HSE06 hybrid DFT run on sinoite (disilicon dinitride oxide), Sc substitutional on Si (ScSi), charge 0, spin 1/2, about C1 symmetry, nucleus: Si with 1 O at 1.62 Å and 3 N at 1.71 to 1.75 Å, 1.75 Å from the atom with the most spin (remark: the isotropic part lacks core polarization) finished: isotropic ²⁹Si hyperfine parameter A_iso = 27.0 MHz, anisotropic part b of the silicon-29 hyperfine interaction (where A∥ = a + 2b) = 0.18 MHz